Q: What does PBEsol give for Mo2SiGe (Amm2) (remark: doubtful)?
A: The average Fermi velocity is 3.407 10⁵ m/s.

Q: What does r²SCAN give for In2GaAs3 (P3m1)?
A: The volume per atom is 26.6 Å^3/atom.

Task: estimate the PBEsol+U result for BaNiF6 (R-3).
Answer: elastic stiffness c33 61.07 GPa, elastic stiffness c44 11.34 GPa, Poisson's ratio from the Hill-averaged bulk and shear moduli 0.343, vL (polycrystal) 2.928 km/s, isotropic aggregate VS 1.431 km/s and Debye temperature from elastic constants 199.3 K

Task: estimate the MACE-MPA-0 (machine-learned potential) result for Pb2TaO4 (I4/mmm) (at 2 GPa) (remark: without LO-TO splitting).
Answer: highest phonon wavenumber at q = 0 (without LO–TO splitting) 523 cm⁻¹

Task: estimate the HISS result for Ru6ZnSi (P4/mmm).
Answer: density of states N(E) averaged over approximately EF ± 0.2 eV 0.655 states/eV per atom

Task: estimate the HISS result for Re6AlGe (Pm-3).
Answer: density of states N(E) averaged over approximately EF ± 0.2 eV 0.603 states/eV per atom, G_Hill 119.2 GPa, VRH Young's modulus 320.7 GPa, elastic stiffness c11 615.6 GPa, elastic stiffness c12 209.2 GPa and elastic stiffness c44 82.18 GPa

Q: What does optB88-vdW give for Ba2HfPdO6 (Fm-3m)?
A: The formation enthalpy is -2.76 eV atom⁻¹.

Task: estimate the PET-OMAD-S (machine-learned potential) result for CuAlTe2 (R3m) (uniaxial [1-100] strain of +4.5%, laterally clamped) (remark: without LO-TO splitting).
Answer: highest phonon wavenumber at q = 0 (without LO–TO splitting) 350 cm⁻¹

Task: estimate the HSE06 result for AgAuZnSiTe4 (I-4).
Answer: directionally averaged hole effective mass (harmonic mean) 0.170 m_0 and mixing enthalpy with respect to I-42m Au2ZnSiTe4 and I-42m Ag2ZnSiTe4 0.836 meV/atom

Measurements on MgTiO3 (rhombohedral, R-3) find a density of 3.84 g/cm³.
Task: estimate the HSE06 result for orthorhombic perovskite MgTiO3.
Answer: ρ_calc 4.088 g/cm^3, avg. NN distance rNN 1.963 angstrom, unit-cell edge length a 5.254 angstrom, b-axis length 7.384 angstrom, cell parameter along the c axis 5.033 angstrom and mean bond length between the Ti site and its 6 nearest neighbours 1.948 angstrom

Q: What does PBEsol on HSE06 bands with spin–orbit coupling give for TaN (I41md) (+2.4% biaxial strain in the (001) plane)?
A: The directionally averaged hole mobility at room temperature is 3307 cm²/(V s), the 300 K average hole mobility in the plane of the applied strain is 4023 cm²/(V s) and the hole mobility perpendicular to the strained plane at room temperature is 1875 cm²/(V s).

Q: What does HSE06 give for CsK2InCl6 (R3) (+2% biaxial strain in the (0001) plane)?
A: The calculated direct band gap is 5.346 eV.

Q: What does LDA give for Cd4STe3 (Amm2)?
A: The formation enthalpy is -0.41 eV atom⁻¹.

Task: estimate the SevenNet-0 (machine-learned potential) result for CaTiB4 (P6/mmm) (remark: without LO-TO splitting).
Answer: highest phonon wavenumber at q = 0 (without LO–TO splitting) 813 cm⁻¹

Q: What does r²SCAN give for Co3SiAl2 (P4/mmm)?
A: The density of states N(E) averaged over approximately EF ± 0.2 eV is 0.324 states/eV per atom, the spin polarization near the Fermi level is 57.12 % and the maximum atom-resolved spin moment is 0.683 μ_B.

Q: What does PBEsol give for SnSi7 (R3m)?
A: The volume per atom is 21.6 Å^3/atom.

Q: What does r²SCAN give for GaAl3N3As (P3m1) (-0.8% equibiaxial strain in (0001))?
A: The lowest zone-center optical phonon frequency (negative if imaginary) is 73.55 cm⁻¹.

Q: What does HISS give for SnGe (P-6m2)?
A: The volume per atom is 28.1 Å^3/atom.

Task: estimate the r2SCAN+D3(BJ)-ATM result for CsKGeCl6 (F-43m) (remark: doubtful).
Answer: directionally averaged hole effective mass (harmonic mean) 1.635 m_0

Q: What does HSE06 give for Cd5Hg2S6Se (Imm2)?
A: The calculated direct band gap is 1.190 eV.

Task: estimate the r²SCAN result for Si5GeSn4 (R3m).
Answer: formation enthalpy 0.12 eV atom⁻¹

Q: What does PBEsol give for Ag4ZnCuAl2 (Cmmm) (lattice parameters set to Pd4ZnCuAl2 values)?
A: The density of states N(E) averaged over approximately EF ± 0.2 eV is 0.226 states/eV per atom.

Q: What does HISS give for Ca3MgO (Pm-3m) (lattice parameters set to Ba3MgO values)?
A: The calculated band-gap energy is 0.00 eV.

Experimentally, ZrO2 (tetragonal, P42/nmc) has a smallest direct gap of 5.87 eV (film, nanostructure, 5 nm layers in Al2O3 nanolaminate, Al2O3 absorption subtracted, optical transmission and reflection).
Q: What does HSE12 give for ZrO2 (P42/nmc) (+1% uniaxial strain along [100])?
A: The calculated direct band gap is 6.255 eV.

Task: estimate the LDA+SOC result for MoVSe4 (P-6m2).
Answer: magnetic moment per atom 0.11 μB per atom

Q: What does r2SCAN+D3(BJ) give for InGaSSe (Cm) (-1.5% equibiaxial strain in (001))?
A: The calculated direct band gap is 2.072 eV.

Task: estimate the r²SCAN result for Cs3Ga3SbAs2H3 (R3).
Answer: electron effective mass m* 0.09 m_0

Q: What does DD-RSH-CAM give for CuNO3 (R-3c)?
A: The calculated direct band gap is 3.561 eV.

Q: What does PET-OMAD-S (machine-learned potential) give for Mo2Al2C (P6_3/mmc)?
A: The lowest zone-center optical phonon frequency (negative if imaginary) is -87.60 cm⁻¹.

Task: estimate the HSE06 result for TiPS (Immm).
Answer: calculated band-gap energy 0.00 eV

Q: What does RPA@r2SCAN give for HfTaF6 (Fm-3m) (remark: doubtful: a missing or small moment may come from starting with too little spin, or none)?
A: The formation enthalpy is -2.84 eV atom⁻¹.

Task: estimate the HSE06+D3(BJ) result for AuAlSSe (Pm).
Answer: calculated direct band gap 1.283 eV and directionally averaged hole effective mass (harmonic mean) 0.582 m_0